Calculated properties

Task: estimate the PBEsol result for orthorhombic ZrTiAs in Pnma.
Answer: ΔEf -1.06 eV/atom

Q: What does r2SCAN give for CsPbVO4 in Pnma?
A: The ΔEf is -2.21 eV/atom.

Q: What does r2SCAN give for LaFeAsN in P4/nmm?
A: The ΔEf is -0.73 eV/atom.

Task: estimate the PBE result for Zr4Ni5Sn4 in P-43m.
Answer: ΔEf -0.60 eV/atom

Task: estimate the r2SCAN+rVV10 result for tetragonal BaFe2Sb2 in I4/mmm.
Answer: ΔEf -0.40 eV/atom

Q: What does r2SCAN+rVV10 give for triclinic NaH2S2O7F in P-1?
A: The ΔEf is -1.55 eV/atom.

Q: What does r2SCAN give for Ho6Lu2N7 in Fm-3m?
A: The ΔEf is -1.87 eV/atom.

Task: estimate the r2SCAN+D3 result for IrTeI in F-43m.
Answer: ΔEf -0.22 eV/atom

Q: What does r2SCAN give for orthorhombic ZnGeAsP in I212121?
A: The ΔEf is -0.25 eV/atom.

Task: estimate the r2SCAN result for orthorhombic Re3B in Cmcm.
Answer: ΔEf -0.23 eV/atom

Experiment gives TiB2 (hexagonal, P6/mmm) a formation enthalpy of -70 kcal/mol, or -1.01 eV/atom.
Q: What does r2SCAN give for orthorhombic TiB2 in Cmmm?
A: The ΔEf is -1.09 eV/atom.

Task: estimate the PBE result for orthorhombic MnIrSi in Pnma.
Answer: ΔEf -0.52 eV/atom

Q: What does r2SCAN+U give for orthorhombic Li2MnGeO4 in Pmn21?
A: The ΔEf is -2.18 eV/atom.

Task: estimate the r2SCAN result for MgSnN2 in Pna21.
Answer: ΔEf -0.50 eV/atom

Task: estimate the r2SCAN+rVV10 result for orthorhombic LaAuGa2 in Cmcm (ISPIN = 1).
Answer: ΔEf -0.74 eV/atom

When BaCO3 (witherite, Pnma) is measured, the formation enthalpy is -1213 kJ/mol (298 K).
Q: What does PBE give for rhombohedral BaCO3 in R3m?
A: The ΔEf is -2.27 eV/atom.

In the lab, InI (Cmcm) shows a formation enthalpy of -116.3 kJ/mol, or -0.6027 eV/atom (298 K).
Q: What does r2SCAN give for orthorhombic InI in Cmcm?
A: The ΔEf is -0.54 eV/atom.

As measured, AlF3 (R-3c) has a formation enthalpy of -1510.4 kJ/mol, or -3.9136 eV/atom (hexagonal, 298 K).
Q: What does r2SCAN give for alpha-AlF3?
A: The ΔEf is -3.87 eV/atom.

Task: estimate the r2SCAN+rVV10 result for monoclinic NaAgBi2Te4 in P2/m.
Answer: ΔEf -0.40 eV/atom

Q: What does r2SCAN give for orthorhombic ZrAu3 in Pmmn?
A: The ΔEf is -0.55 eV/atom.

Q: What does r2SCAN give for monoclinic NaTa2Se6 in C2/m?
A: The ΔEf is -0.87 eV/atom.

Q: What does r2SCAN give for orthorhombic CuAuI2 in Cmme?
A: The ΔEf is -0.13 eV/atom.

Q: What does optB86b-vdW give for orthorhombic Th2ONTe2 in Immm?
A: The ΔEf is -2.14 eV/atom.

Q: What does r2SCAN give for tetragonal RbCuF4 in I4/mcm?
A: The ΔEf is -2.20 eV/atom.

Task: estimate the r2SCAN result for cubic RbLiHfF6 in F-43m.
Answer: ΔEf -3.66 eV/atom

Task: estimate the r2SCAN result for orthorhombic MnSiB in Fdd2.
Answer: ΔEf -0.07 eV/atom

Task: estimate the r2SCAN+D4 result for monoclinic TaSbO4 in C2/c.
Answer: ΔEf -2.46 eV/atom

Q: What does r2SCAN give for Sc3FeAl3Si2 in P-62m?
A: The ΔEf is -0.65 eV/atom.

Q: What does r2SCAN give for orthorhombic LuPdSn in Pnma?
A: The ΔEf is -0.90 eV/atom.

Q: What does r2SCAN+D4 give for monoclinic PI4Cl3 in P21/m?
A: The ΔEf is -0.37 eV/atom.

Q: What does r2SCAN+rVV10 give for hexagonal CaEu2H6 in P-62m?
A: The ΔEf is -0.70 eV/atom.

Q: What does HSE06 give for trigonal LuHfSbO6 in P312?
A: The ΔEf is -2.76 eV/atom.